Simulation summary

hybrid DFT (HSE06) gives titanium niobium silicide (Ti2NbSi6) in No. 21 a near-Fermi-level density of states (DOS, window half-width ≈ 0.4 eV) of 0.247 states/eV per atom.
DFT-PBEsol predicts that Sc incorporated on the Hf sublattice (Sc(Hf)) in HfNiCuIn intermetallic in No. 216 (1 in 8) (remark: doubtful: the average over energy may be far from the value at the Fermi level itself, and can even change the other way) has a near-Fermi-level density of states (DOS, window half-width ≈ 0.4 eV) of 0.464 states/eV per atom.
DFT-PBEsol gives Fe substituting for Ni (site 3 of 5) in TaMn3Ni12 in P4/mmm (4.17% Fe) a near-Fermi-level density of states (DOS, window half-width ≈ 0.4 eV) of 0.933 states/eV per atom, a DOS spin polarization near E_F of 15.52 %, a total magnetization of the cell of 28.29 Bohr magnetons and a maximum site-projected spin moment of 3.252 Bohr magnetons.
HSE12s predicts that neutral antisite Rh on the Ge sublattice (Rh(Ge)) (9-fold site) in zirconium rhodium germanide (ZrRh6Ge4) in No. 187 (33-atom cell) has a near-Fermi-level density of states (DOS, window half-width ≈ 0.4 eV) of 0.419 states/eV per atom.
hybrid DFT (HSE06) gives neutral antisite Au on the La sublattice (Au(La)) (next to 2 Au and 4 Pt) in La4Pt3Au intermetallic in No. 221 (32-atom cell) a near-Fermi-level density of states (DOS, window half-width ≈ 0.4 eV) of 0.494 states/eV per atom.
hybrid DFT (HSE06) predicts that Hf incorporated on the Ni sublattice (Hf(Ni)) in B20 NiSi in No. 198 (1 in 16) has a near-Fermi-level density of states (DOS, window half-width ≈ 0.4 eV) of 0.221 states/eV per atom.
WC predicts that a neutral Pd vacancy (V(Pd)) in LiPd2 intermetallic in No. 227 (24-atom cell) has a near-Fermi-level density of states (DOS, window half-width ≈ 0.4 eV) of 0.627 states/eV per atom.
DFT (LDA) gives neutral antisite Ni on the Zr sublattice (Ni(Zr)) in zirconium nickel indium selenide (ZrNiInSe3) in No. 63 (36-atom cell) a near-Fermi-level density of states (DOS, window half-width ≈ 0.4 eV) of 0.647 states/eV per atom.
v2-sregTM predicts that a neutral Fe vacancy in Sc2FePt in Fm-3m (32-atom cell) has a near-Fermi-level density of states (DOS, window half-width ≈ 0.4 eV) of 0.616 states/eV per atom, a DOS spin polarization near E_F of 1.46 % and a maximum site-projected spin moment of 1.039 Bohr magnetons.
DFT (r2SCAN) gives Li incorporated on the Ag sublattice (Li(Ag)) in zirconium silver selenide (Zr2AgSe4) in No. 141 (1 in 4) a near-Fermi-level density of states (DOS, window half-width ≈ 0.4 eV) of 0.438 states/eV per atom.
HISS gives In incorporated on the Pd sublattice (In(Pd)) in PdAl5 intermetallic in No. 140 (1 in 8) a near-Fermi-level density of states (DOS, window half-width ≈ 0.4 eV) of 0.203 states/eV per atom.
hybrid DFT (HSE06) predicts that A15 V3Sn in Pm-3n has a near-Fermi-level density of states (DOS, window half-width ≈ 0.4 eV) of 0.866 states/eV per atom.
r2SCAN+rVV10 gives Sc2CoGa intermetallic in No. 123 a near-Fermi-level density of states (DOS, window half-width ≈ 0.4 eV) of 0.441 states/eV per atom, a DOS spin polarization near E_F of 20.81 % and a maximum site-projected spin moment of 1.472 Bohr magnetons.
DFT (r2SCAN) gives Si incorporated on the Ge sublattice (Si(Ge)) in cobalt nickel germanide (CoNiGe4) in No. 69 (1 in 16) a near-Fermi-level density of states (DOS, window half-width ≈ 0.4 eV) of 0.357 states/eV per atom.
DFT-PBEsol gives Pt incorporated on the Co sublattice (Pt(Co)) (next to 12 Co) in Co21B6Ge2 in No. 225 (1 in 21) a near-Fermi-level density of states (DOS, window half-width ≈ 0.4 eV) of 1.133 states/eV per atom, a DOS spin polarization near E_F of -29.82 %, a total magnetization of the cell of 16.14 Bohr magnetons and a maximum site-projected spin moment of 1.086 Bohr magnetons.
DFT (r2SCAN) predicts that IrCo6Ni5 in Immm has a near-Fermi-level density of states (DOS, window half-width ≈ 0.4 eV) of 0.859 states/eV per atom, a DOS spin polarization near E_F of -62.81 % and a maximum site-projected spin moment of 2.014 Bohr magnetons.